First-principles data

At the optB88-vdW on rev-vdW-DF2 geometries level, an ordered monolayer of the phosphonic acid C12H11O3P (R-PO(OH)2 → RPO3H* + ½ H2, R = biphenyl-4-yl) on bare W(110) (3.54 molecules per nm², 1 per cell) (remark: not checked against measurements) shows a reaction energy per molecule (from the uncoated surface and the gas, negative if favourable) of -3.70 eV.